Simulation summary

PBE+D3 gives CdHgZn2S4 (P3m1) a hole effective mass m_h* harmonically averaged over directions of 0.355 m_0.
BLYP predicts that monoclinic Fe3P2O10 (C2/m) has a net spin moment of 0.8 μB per atom.